Task: estimate the diffusion Monte Carlo on cohesion (with LDA's fixed nodes) result for Ca5 P8 in C2/m.
Answer: cohesive energy by diffusion Monte Carlo 3.77 eV per atom

Task: estimate the PBEsol, harmonic result for Cl1 F3 in Pnma (remark: relaxed again to an a axis 10% longer than its try's).
Answer: lowest optical phonon at Γ (negative if imaginary) by PBEsol -53 cm⁻¹, highest phonon at Γ without the LO shift by PBEsol 726 cm⁻¹, lowest phonon among the waves that double the cell (negative if imaginary) by PBEsol -47 cm⁻¹, most imaginary phonon (negative, or 0 if there is none) by PBEsol -53 cm⁻¹ and top of the phonon spectrum by PBEsol 766 cm⁻¹